DFT results

Crystal  Case  Method  Remark  Result
zinc blende ZnO with Cd on 25% of the cation sites  stress-free, one quasi-random Zn36Cd12O48 cell  r2SCAN+rVV10  not checked against measurements  cell parameter a 4.659 angstrom
polar o-ZrO2 with 3.12% of the cations replaced by Mg and 1.56% of the O sites left vacant as compensation  fully relaxed Zr31MgO63 supercell, one special quasi-random structure  r2SCAN+rVV10  not checked against measurements  cell parameter a 5.261 angstrom; lattice parameter b 5.059 angstrom; c-axis lattice parameter 5.094 angstrom
rutile phase of TiO2  (111) epilayer, strain = 25% of the pseudomorphic value on WO2, SG C2/c, ideal rutile axes a ≤ b  LDA  not checked against measurements  lattice parameter along the a axis 4.594 angstrom; b 4.594 angstrom; c-axis lattice constant 2.909 angstrom; V per formula unit 30.69 Å^3; largest cell-angle deviation Δθ_max from 90° 0.9 degrees
rutile phase of TiO2  (100) film strained 50% of the way to the lattice of SnO2, space group Pnn2, the ideal rutile cell's axes  r2SCAN+rVV10  not checked against measurements  lattice parameter along the a axis 4.453 angstrom; b 4.665 angstrom; c-axis lattice constant 3.076 angstrom; V per formula unit 31.95 Å^3
wurtzite AlN with Ca on 8.33% of the cation sites and Ti on 8.33% of the cation sites  (0001) film at -2% biaxial strain, one quasi-random Al40Ca4Ti4N48 cell  PBEsol  not checked against measurements  cell parameter a 3.123 angstrom; c-axis lattice parameter 5.101 angstrom
magnesium- and silicon-codoped wurtzite GaN, with 4.17% and 4.17% of cation sites occupied, respectively  fully relaxed Ga44Mg2Si2N48 supercell, one special quasi-random structure  r2SCAN  not checked against measurements  cell parameter a 3.179 angstrom; c-axis lattice parameter 5.175 angstrom
Lu-substituted GaN in the zinc blende structure, with a Lu cation site fraction of 50%  fully relaxed Ga24Lu24N48 supercell, one special quasi-random structure  LDA  not checked against measurements  cell parameter a 4.743 angstrom
Al0.67Sc0.33N:Ga (16.7 cat%), layered hexagonal structure with the layers fixed flat  fully relaxed Al24Sc16Ga8N48 supercell, one special quasi-random structure  r2SCAN+rVV10  -  cell parameter a 3.434 angstrom; c-axis lattice parameter 4.346 angstrom